Simulation summary

Task: estimate the hybrid DFT (HSE06) result for Bi2 Hg1 Sn2(1 0 0) surface in P-1 (d_slab = 17.6 Å).
Answer: density of states within about 0.2 eV of the Fermi level 0.401 states/eV per atom

Task: estimate the rVV10 result for Co2 Nb1 Te3 in P21/m (remark: doubtful: differences from other cells or methods may come from unequal k-meshes, smearings or other settings).
Answer: spin polarisation near the Fermi level -32.79 %

Q: What does GAM give for a slab model of the (11-20) surface of Ni1 Pd1 (t ≈ 8 Å, outermost Pd atoms replaced with Pt)?
A: The density of states within about 0.2 eV of the Fermi level is 1.706 states/eV per atom, the spin polarisation near the Fermi level is -79.29 % and the largest spin moment on one atom is 0.888 μB.

Q: What does DFT (LDA) give for an Ir(Pb) center in massicot (PbO) (substituted fraction x = 1/16)?
A: The theoretical gap between filled and empty levels is 0.071 eV.

Q: What does HSE12s give for a (100) film of MgRh2Zn2 (about 14 Å thick (on the ordered crystal's own axes), with In for the outermost Zn)?
A: The work function is 4.0 eV.

Task: estimate the DFT (PBEsol) result for Bi2 Ga1 Zr6(10-10) surface in P-62m (d_slab = 19.9 Å).
Answer: surface energy 1.5 J/m²

Q: What does HSEsol give for the (100) surface of Mg2ZnO3 in Cmc21 (4.9 Å film)?
A: The electron affinity is 2.4 eV.

Q: What does r2SCAN+rVV10 give for a neutral V(Sc) center in O1 Sc2 Zr1 in Cmmm (pure-element reservoirs, 36-atom supercell)?
A: The defect formation energy is 2.5 eV.

Q: What does hybrid DFT (HSE06) give for a Mn(Ge) center in scheelite ZrGeO4 (x_Mn = 25%)?
A: The lattice constant a is 4.868 Å, the lattice constant c is 10.50 Å, the mean distance from the doped site to its 4 nearest neighbours is 1.814 Å and the change in volume per atom is -0.391 %.

Task: estimate the DFT (PBEsol) result for a Sn(In) center (site 6 of 6) in In6 Ir1 S1 Se2 in P1 (x_Sn = 5.56%) (remark: doubtful: the cells may differ in a second way, such as a distortion that only some of them made, so their differences needn't come from the stated change).
Answer: density of states within about 0.4 eV of the Fermi level 0.207 states/eV per atom

Task: estimate the MACE-MPA-0 (machine-learned potential) result for CaZnSn in Pnma.
Answer: energy of formation -0.5 eV per atom

Q: What does r2SCAN+rVV10 give for a freestanding sheet of Br2 Co1 in P-3m1 (layer count 2)?
A: The electron affinity is 5.2 eV.

Q: What does DFT (PBEsol) give for La1 Na2 S3 Sb1 Te1 in Pm?
A: The hole mass (harmonic mean over directions) is 0.614 m_e, the shear modulus (Hill average) is 20.67 GPa, the Young's modulus (Hill average) is 52.53 GPa, the highest zone-centre vibration of the computed cell is 248.3 cm⁻¹, the Poisson's ratio (Hill average) is 0.270 and the longitudinal speed of sound in a polycrystal is 3.912 km/s.

Q: What does PET-OMat-S (machine-learned potential) give for Cd1 Cs1 Li1 Te2 in I-4m2?
A: The bulk modulus is 17 GPa.

Task: estimate the r2SCAN+SOC result for Al4 Au3 Sn1 Y2 in P-4m2.
Answer: density of states within about 0.4 eV of the Fermi level 0.289 states/eV per atom

Q: What does PBEsol+SOC give for Cu2 Pd1 Ti2 Zn2(10-11) surface in R-3m (d_slab = 3.6 Å)?
A: The theoretical band gap is 0.0 eV.

Task: estimate the PET-OMAD-S (machine-learned potential) result for In1 N3 Sc2(1 0 0) surface in Pmmn (d_slab = 9.6 Å).
Answer: surface energy 2.4 J/m²

Task: estimate the hybrid DFT (HSE06) result for Co2 Ga3 Rh1 Zr3 in P-62m.
Answer: theoretical band gap 0.0 eV

Q: What does DFT (r2SCAN) give for C2 Si1 Ti4 in Cmcm?
A: The volume is 13 Å³ per atom.

Q: What does DFT (PBEsol) give for a slab model of the (010) surface of S2 Si1 (t ≈ 12 Å, outermost S atoms replaced with Te)?
A: The ionization potential is 5.8 eV.

Q: What does DFT (r2SCAN) give for a Bi(Zr) center in C3 N3 Nb2 Zr4 in C2/m (substituted fraction x = 1/12)?
A: The density of states within about 0.4 eV of the Fermi level is 0.265 states/eV per atom.

Task: estimate the DFT (PBEsol) result for Ca1 Mg1 Sn1 in Pnma.
Answer: density of states within about 0.4 eV of the Fermi level 0.198 states/eV per atom

Task: estimate the DFT (LDA) result for the (100) surface of SrRh2Al2 in P4/nmm (4.3 Å film).
Answer: density of states within about 0.2 eV of the Fermi level 0.712 states/eV per atom

Task: estimate the r2SCAN+D3(BJ)-ATM result for Au2 Nb1 in P6/mmm.
Answer: density of states within about 0.4 eV of the Fermi level 0.330 states/eV per atom